Formula	Case	Functional	Remark	Result
amorphous indium gallium zinc oxide with an atomic ratio of In:Ga:Zn = 5:1:6	O atom (bonded to 2 In and 2 Zn at 1.92 to 2.26 Å), quenched sample no. 4, free of defects	r2SCAN with semicore states	such values missed their lab check; a learned potential made the glass; the sign means little, as η is near 1	¹⁷O quadrupolar coupling constant C_Q -2.00 MHz
amorphous In-Zn oxide (In:Zn = 1:3)	O atom (bonded to 1 In and 3 Zn at 1.88 to 2.28 Å), defect-free, quenched sample 3	LAK on r2SCAN geometries	such values missed their lab check; a learned potential made the glass	¹⁷O quadrupolar coupling constant C_Q 2.89 MHz
amorphous-phase Ga2O3	O atom (bonded to 3 Ga; 3.08 Å from the defect) at an O vacancy holding one H (charge +1; as H on metal; the missing O was bonded to 4 Ga; nearest metals Ga at 1.8 Å, Ga at 2.1 Å, Ga at 2.2 Å, Ga at 2.3 Å and Ga at 3.4 Å)	HSE06 on r2SCAN geometries	such values missed their lab check; a learned potential made the glass	¹⁷O quadrupolar coupling constant C_Q 5.90 MHz
amorphous indium gallium zinc oxide with an atomic ratio of In:Ga:Zn = 5:1:3	O atom (bonded to 2 In and 1 Ga; 3.87 Å from the defect) at interstitial H (charge -1; as a hydroxyl; nearest metals Ga at 2.4 Å, Ga at 2.5 Å, In at 2.6 Å, Zn at 3.0 Å and In at 3.1 Å)	r2SCAN	such values missed their lab check; a learned potential made the glass; it may ionize in a larger cell; metals trap two of the electrons, and in HSE06 such forms are almost never as stable as charge +1; includes a lasting rearrangement of the glass	¹⁷O quadrupolar coupling constant C_Q 3.97 MHz; electric field gradient asymmetry parameter 0.49
amorphous gallium-zinc oxide (5:1 Ga:Zn)	O atom (bonded to 2 Ga and 1 Zn; 3.15 Å from the defect) at an O vacancy (charge +2; the missing O was bonded to 3 Ga; nearest metals Ga at 2.3 Å, Ga at 2.3 Å, Ga at 2.6 Å, Ga at 2.8 Å and Ga at 3.5 Å)	LAK on r2SCAN geometries	such values missed their lab check; a learned potential made the glass	¹⁷O quadrupolar coupling constant C_Q 3.85 MHz
amorphous InGaZnO4 (cooled at 3 K/ps)	O atom (bonded to 2 In and 1 Ga; 3.98 Å from the defect) at an O vacancy (charge +2; the missing O was bonded to 2 Ga and 1 Zn; nearest metals Ga at 1.9 Å, Zn at 1.9 Å, Ga at 2.0 Å, Zn at 3.2 Å and Zn at 3.3 Å)	HSE06 on r2SCAN geometries	such values missed their lab check; a learned potential made the glass	¹⁷O quadrupolar coupling constant C_Q 4.79 MHz
amorphous indium gallium zinc oxide with an atomic ratio of In:Ga:Zn = 4:2:3	O atom (bonded to 2 In and 2 Ga; to 1 In and 3 Ga without the defect; 3.93 Å from the defect) at interstitial H (charge +1; as a hydroxyl; nearest metals Ga at 2.3 Å, Zn at 2.4 Å, Ga at 2.8 Å, In at 3.1 Å and Zn at 3.2 Å)	r2SCAN	such values missed their lab check; a learned potential made the glass	¹⁷O quadrupolar coupling constant C_Q -2.93 MHz; electric field gradient asymmetry parameter 0.38
amorphous In-Zn oxide (In:Zn = 1:1)	O atom (bonded to 3 In and 1 Zn; 3.94 Å from the defect) at an O vacancy (charge +2; the missing O was bonded to 2 In and 2 Zn; nearest metals Zn at 2.3 Å, In at 2.5 Å, In at 2.7 Å, Zn at 3.1 Å and Zn at 3.2 Å)	HSE06 on r2SCAN geometries	such values missed their lab check; a learned potential made the glass	¹⁷O quadrupolar coupling constant C_Q 3.09 MHz
amorphous In-Ga-Zn oxide (In:Ga:Zn = 3:1:2)	O atom (bonded to 2 In and 1 Ga at 1.86 to 2.23 Å), defect-free, quenched sample 2	LAK on r2SCAN geometries	such values missed their lab check; a learned potential made the glass	¹⁷O quadrupolar coupling constant C_Q 6.36 MHz
amorphous In-Ga-Zn oxide (In:Ga:Zn = 1:2:1)	O atom (bonded to 1 Ga and 2 Zn; 3.72 Å from the defect) at interstitial H (charge +1; as a hydroxyl; nearest metals Zn at 2.5 Å, Zn at 2.5 Å, Zn at 2.5 Å, Ga at 3.2 Å and Ga at 3.2 Å)	LAK on r2SCAN geometries	such values missed their lab check; a learned potential made the glass	¹⁷O quadrupolar coupling constant C_Q 2.94 MHz
amorphous indium gallium zinc oxide with an atomic ratio of In:Ga:Zn = 1:1:4	O atom (bonded to 2 In and 2 Zn; 2.70 Å from the defect) at interstitial H (charge -1; as H on metal; nearest metals Zn at 1.7 Å, In at 1.8 Å, Zn at 2.6 Å, Ga at 3.2 Å and Zn at 3.2 Å)	HSE06 on r2SCAN geometries	such values missed their lab check; a learned potential made the glass; usually not the lowest form at this charge	¹⁷O quadrupolar coupling constant C_Q -2.97 MHz
amorphous indium gallium zinc oxide with an atomic ratio of In:Ga:Zn = 1:1:2	O atom (bonded to 4 Zn at 1.91 to 2.01 Å), quenched sample no. 1, free of defects	r2SCAN	such values missed their lab check; a learned potential made the glass; the sign means little, as η is near 1	¹⁷O quadrupolar coupling constant C_Q 0.62 MHz; electric field gradient asymmetry parameter 0.96
amorphous indium gallium zinc oxide with an atomic ratio of In:Ga:Zn = 2:3:1	O atom (neighbours Ga at 1.94 Å (which has 5 O), Ga at 1.95 Å (5 O), Ga at 2.15 Å (5 O), In at 2.18 Å (5 O); 2.49 Å from the defect) at an O vacancy (charge 0; the missing O was bonded to 1 In and 2 Ga; nearest metals Ga at 1.5 Å, Ga at 1.5 Å, In at 2.3 Å, Ga at 2.7 Å and Ga at 3.5 Å)	r2SCAN	such values missed their lab check; a learned potential made the glass	¹⁷O quadrupolar coupling constant C_Q 3.89 MHz; electric field gradient asymmetry parameter 0.42
amorphous In-Ga-Zn oxide (In:Ga:Zn = 2:1:1)	O atom (bonded to 2 In and 1 Ga; to 2 In, 1 Ga and 1 Zn without the defect; 2.41 Å from the defect) at an O vacancy (charge +2; the missing O was bonded to 1 In, 2 Ga and 1 Zn; nearest metals Ga at 2.1 Å, Ga at 2.2 Å, In at 2.7 Å, Ga at 3.0 Å and Zn at 3.1 Å)	r2SCAN	such values missed their lab check; a learned potential made the glass; includes a lasting rearrangement of the glass	¹⁷O quadrupolar coupling constant C_Q 5.21 MHz; electric field gradient asymmetry parameter 0.52
amorphous gallium-zinc oxide (1:2 Ga:Zn)	O atom (bonded to 2 Ga and 2 Zn at 1.87 to 2.18 Å), quenched sample no. 2, free of defects	LAK on r2SCAN geometries	such values missed their lab check; a learned potential made the glass	¹⁷O quadrupolar coupling constant C_Q 3.22 MHz
amorphous indium gallium zinc oxide with an atomic ratio of In:Ga:Zn = 4:1:1	O atom (bonded to 2 In and 1 Ga at 1.95 to 2.21 Å), quenched sample no. 1, free of defects	r2SCAN	such values missed their lab check; a learned potential made the glass; the sign means little, as η is near 1	¹⁷O quadrupolar coupling constant C_Q -3.45 MHz; electric field gradient asymmetry parameter 0.91
amorphous indium-gallium oxide (1:2 In:Ga)	O atom (bonded to 3 Ga; 2.57 Å from the defect) at an O vacancy holding two H (charge 0; as two H on metals; the missing O was bonded to 4 Ga; nearest metals Ga at 1.6 Å, Ga at 2.1 Å, Ga at 2.3 Å, Ga at 2.3 Å and Ga at 3.2 Å)	HSE06 on r2SCAN geometries	such values missed their lab check; a learned potential made the glass	¹⁷O quadrupolar coupling constant C_Q 5.61 MHz
amorphous In-Ga oxide (In:Ga = 1:5)	O atom (bonded to 3 Ga; 3.17 Å from the defect) at an O vacancy (charge 0; the missing O was bonded to 3 Ga; nearest metals Ga at 1.5 Å, Ga at 1.8 Å, Ga at 2.1 Å, Ga at 3.2 Å and Ga at 3.5 Å)	LAK on r2SCAN geometries	such values missed their lab check; a learned potential made the glass	¹⁷O quadrupolar coupling constant C_Q 3.56 MHz
amorphous In-Zn oxide (In:Zn = 2:1)	O atom (neighbours In at 2.11 Å (which has 6 O), In at 2.20 Å (6 O), In at 2.22 Å (6 O), In at 2.58 Å (4 O); 2.79 Å from the defect) at an O vacancy holding one H (charge +1; as H on metal; the missing O was bonded to 3 In; nearest metals In at 2.0 Å, In at 2.1 Å, In at 2.8 Å, In at 3.3 Å and In at 3.7 Å)	HSE06 on r2SCAN geometries	such values missed their lab check; a learned potential made the glass	¹⁷O quadrupolar coupling constant C_Q -1.80 MHz; electric field gradient asymmetry parameter 0.66
amorphous indium-zinc oxide (1:5 In:Zn)	O atom (bonded to 1 In and 2 Zn; to 1 In and 3 Zn without the defect; 2.95 Å from the defect) at an O vacancy holding one H (charge +1; as H on metal; the missing O was bonded to 1 In and 3 Zn; nearest metals Zn at 1.9 Å, Zn at 2.0 Å, In at 2.4 Å, Zn at 2.8 Å and Zn at 3.1 Å)	HSE06 on r2SCAN geometries	such values missed their lab check; a learned potential made the glass	¹⁷O quadrupolar coupling constant C_Q 4.09 MHz
amorphous indium gallium zinc oxide with an atomic ratio of In:Ga:Zn = 2:2:1	O atom (bonded to 1 In, 1 Ga and 2 Zn; 3.51 Å from the defect) at interstitial H (charge -1; as H on metal; nearest metals Ga at 1.6 Å, Ga at 2.4 Å, Zn at 2.5 Å, Zn at 3.0 Å and In at 3.5 Å)	r2SCAN	such values missed their lab check; a learned potential made the glass; usually not the lowest form at this charge; includes a lasting rearrangement of the glass	¹⁷O quadrupolar coupling constant C_Q 2.24 MHz; electric field gradient asymmetry parameter 0.17
amorphous indium-gallium oxide (1:1 In:Ga)	O atom (bonded to 3 In and 1 Ga; 3.83 Å from the defect) at an O vacancy holding two H (charge 0; as two H on metals; the missing O was bonded to 1 In and 2 Ga; nearest metals Ga at 1.9 Å, Ga at 2.0 Å, In at 2.2 Å, In at 3.5 Å and Ga at 3.7 Å)	HSE06 on r2SCAN geometries	such values missed their lab check; a learned potential made the glass; the sign means little, as η is near 1	¹⁷O quadrupolar coupling constant C_Q 2.44 MHz
amorphous gallium-zinc oxide (1:5 Ga:Zn)	O atom (bonded to 3 Zn; 3.82 Å from the defect) at interstitial H (charge -1; as a hydroxyl; nearest metals Zn at 2.4 Å, Zn at 2.4 Å, Zn at 2.6 Å, Zn at 2.6 Å and Zn at 2.7 Å)	LAK on r2SCAN geometries	such values missed their lab check; a learned potential made the glass; metals trap two of the electrons, and in HSE06 such forms are almost never as stable as charge +1; includes a lasting rearrangement of the glass	¹⁷O quadrupolar coupling constant C_Q 3.76 MHz
amorphous In-Ga-Zn oxide (In:Ga:Zn = 3:1:1)	O atom (bonded to 3 In and 1 Zn; 3.69 Å from the defect) at an O vacancy (charge +2; the missing O was bonded to 2 In and 2 Zn; nearest metals In at 2.2 Å, In at 2.3 Å, Zn at 2.4 Å, Zn at 2.8 Å and Zn at 3.0 Å)	LAK on r2SCAN geometries	such values missed their lab check; a learned potential made the glass	¹⁷O quadrupolar coupling constant C_Q -2.06 MHz